Calculated properties

- USc2Rb2Te6 (space group C2/m): r²SCAN+rVV10 mean Bader basin volume (Rb) 30.4 Å³, mean Bader basin volume (Sc) 12.0 Å³, mean Bader basin volume (U) 22.6 Å³, mean Bader basin volume (Te) 47.9 Å³